A neutral Fe-on-Zn antisite in FeNi9Zn2 (P4/mmm) (48-atom cell, from the pure elements) was studied in r²SCAN, where its formation enthalpy equals -0.20 eV.
Within DFT-LDA, Sn substituting for P (site 1 of 2) in In6P2As3Sb (P3m1) (1 in 6) (remark: doubtful: it includes the strain energy of another functional's geometry) is found to have a substitutional energy of 0.44 eV.
Within GGA-PBEsol, RuLaBa$_2$S$_5$O (I4mm) (remark: not the ground state; doubtful: the cell and its end members may not have kept one structure) is found to have a ΔH$_{mix}$ relative to Ba$_2$LaRuO$_6$ (Fm$\bar{3}$m) and Ba$_2$LaRuS$_6$ (Fm$\bar{3}$m) of 6.195 meV/atom.
Within PET-OMat-S+D3(BJ) (machine-learned potential), GaInTe$_3$ (Cc) is found to have a formation energy from the elements of -0.27 eV/atom.
Within r²SCAN, neutral $\mathrm{V_{B}}$ (site 2 of 2) in NpB$_6$ (P4/mmm) (supercell size: 28 atoms) (remark: doubtful) is found to have a net magnetic moment of the simulation cell (spin only) of 0.184 μB and a largest atomic spin magnetic moment of 3.754 μB.
Within r2SCAN+rVV10, a NiRb$_2$Br$_5$(100) slab (I4mm) (11.1 Å slab) is found to have a total magnetic moment per atom of 0.12 μB per atom.
Within GGA-PBEsol, Al$_2$Cu$_2$Pt (P3m1) is found to have a bulk modulus B of 140 GPa.
Ba2UCoO6 (Fm-3m) was studied in PBEsol+U, where its average volume per atom equals 14.4 Å^3/atom.